Computed values

4H-silicon carbide [P6<sub>3</sub>mc, hexagonal], complex of substitutional Mg on the Si site and substitutional B on the C site, 4H polytype, charge -2, spin 1/2, on the quasi-cubic site of C and the quasi-cubic site of Si, about C3v symmetry, nucleus: C with 4 Si at 1.89 to 1.91 Å, 5.23 Å from the atom with the most spin by PBEsol on HSE06 geometries => ¹³C Fermi contact term a 11.5 MHz, anisotropic ¹³C HFC A<sub>aniso</sub> (A∥ = A<sub>iso</sub> + 2A_aniso) 0.16 MHz, N↑ − N↓ in the atom's Voronoi cell 0.002 electrons
carbon (C) [Fd-3m, cubic], S-vacancy complex, charge -1, spin 1/2, about D3d symmetry, nucleus: C with 4 C at 1.53 to 1.55 Å, 4.08 Å from the atom with the most spin, mean of 12 alike by PBEsol on HSE06 geometries => ¹³C Fermi contact term a 4.72 MHz, anisotropic ¹³C HFC A<sub>aniso</sub> (A∥ = A<sub>iso</sub> + 2A_aniso) 0.40 MHz, N↑ − N↓ in the atom's Voronoi cell 0.003 electrons